hybrid DFT (HSE06) predicts that Ta6C5 (C2/m, No. 12) has a lowest ω_opt(Γ) (< 0 if imaginary) of 120.4 cm⁻¹.